1. 4H-SiC [P63mc], Al on Si's site next to interstitial F, on the hexagonal site of Si, net spin 1 μB at charge -1 and 0 μB at charge -2: DFT (r2SCAN) (remark: one charge is never the lowest (negative U); the pair isn't bound at some charges; the carrier changes its orbital on the way; from an extrapolated curve; such barriers missed their lab check, and real ones can be far lower) Marcus capture barrier (electron capture at charge -1) 0.34 eV, Marcus capture barrier (hole capture at charge -2) 0.00 eV
2. diamond cubic Si [Fd-3m], As on Si's site next to interstitial Cl, net spin 0 μB at charge +2 and 1 μB at charge +1: DD-r²SCAN (remark: one charge is never the lowest (negative U); the pair isn't bound at some charges; such barriers missed their lab check, and real ones can be far lower) Marcus capture barrier (electron capture at charge +2) 0.18 eV, Marcus capture barrier (hole capture at charge +1) 0.13 eV
3. carbon [Fd3̄m], Pt on a lattice site (PtC), net spin 2 μB at charge 0 and 3 μB at charge -1, in a metastable form at charge 0: DFT (r2SCAN) (remark: the carrier changes its orbital on the way; such barriers missed their lab check, and real ones can be far lower) Marcus capture barrier (electron capture at charge 0) 1.28 eV
4. aluminum nitride, defect pair of a Mg-on-Al substitution and a missing Al atom (MgAl–VAl), net spin 2 μB at charge -2 and 1 μB at charge -3: DFT (r2SCAN) (remark: the pair isn't bound at some charges; the carrier moves to other atoms on the way, and a lower barrier may exist; such barriers missed their lab check, and real ones can be far lower) Marcus capture barrier (hole capture at charge -3) 1.47 eV
5. β-gallium(III) oxide [C2/m], defect pair of a H interstitial and interstitial O (Hᵢ–Oᵢ), net spin 1 μB at charge 0 and 0 μB at charge -1, in a metastable form at charge 0: HISS (remark: one charge is never the lowest (negative U); the host also self-traps holes; such barriers missed their lab check, and real ones can be far lower) Marcus capture barrier (hole capture at charge -1) 0.00 eV
6. bixbyite indium(III) oxide [Ia3̄], Se-on-O substitution (SeO), net spin 0 μB at charge +2 and 1 μB at charge +1: hybrid DFT (HSE06) (remark: one charge is never the lowest (negative U); the host also self-traps holes; from an extrapolated curve; such barriers missed their lab check, and real ones can be far lower) Marcus capture barrier (hole capture at charge +1) 0.02 eV
7. gallium(III) nitride, defect pair of a Ca-on-Ga substitution and a missing Ga atom (CaGa–VGa), net spin 0 μB at charge 0 and 1 μB at charge -1: HISS (remark: a lower electronic state was found; such barriers missed their lab check, and real ones can be far lower) Marcus capture barrier (electron capture at charge 0) 0.18 eV, Marcus capture barrier (hole capture at charge -1) 0.20 eV
8. gallium(III) arsenide, Rh interstitial (Rhᵢ), net spin 2 μB at charge +1 and 1 μB at charge 0: hybrid DFT (HSE06) (remark: such barriers missed their lab check, and real ones can be far lower) Marcus capture barrier (hole capture at charge 0) 0.46 eV
9. beta-Si3N4 [P63/m], B on Si's site next to C on Si's site, net spin 1 μB at charge 0 and 0 μB at charge -1, in a metastable form at charge -1: hybrid DFT (HSE06) (remark: the pair isn't bound at some charges; such barriers missed their lab check, and real ones can be far lower) Marcus capture barrier (hole capture at charge -1) 0.15 eV
10. h-BN [P63/mmc], vacancy of B, net spin 2 μB at charge -1 and 1 μB at charge -2: hybrid DFT (HSE06) (remark: one vibration describes it poorly; such barriers missed their lab check, and real ones can be far lower) Marcus capture barrier (hole capture at charge -2) 1.66 eV
11. magnesia, vanadium-on-Mg substitution, net spin 1 μB at charge +2 and 2 μB at charge +1: DD-r²SCAN (remark: such barriers missed their lab check, and real ones can be far lower) Marcus capture barrier (hole capture at charge +1) 0.19 eV
12. monoclinic zirconium dioxide [P2₁/c], Fe-on-Zr substitution (FeZr), net spin 5 μB at charge +1 and 4 μB at charge 0: HISS (remark: the spin is unsure; a lower electronic state was found; such barriers missed their lab check, and real ones can be far lower) Marcus capture barrier (electron capture at charge +1) 1.94 eV